DFT results

Ni3P-type Ta₃Ge by HSE06 -> theoretical E_g 0.00 eV; vs experiment: Ta3Ge (phase not stated): band gap = 0 eV (a metal, no gap)